DFT results

Task: estimate the DFT-PBEsol result for Sc2S3 (Fddd) (+1.2% biaxial strain in the (001) plane) (remark: doubtful).
Answer: conduction-band effective mass 0.43 m0

Q: What does DFT-PBEsol give for Ni5PdIn9 intermetallic (P31m)?
A: The E_f is -0.24 eV per atom.